According to r2SCAN+rVV10, In₂SiS₃ [P1̄] has an elastic tensor component C24 of -4.8 GPa, an elastic tensor component C25 of 1.6 GPa, an elastic tensor component C26 of -4.4 GPa, an elastic tensor component C34 of 2.1 GPa, an elastic tensor component C35 of 0.8 GPa and an elastic tensor component C36 of 3.2 GPa.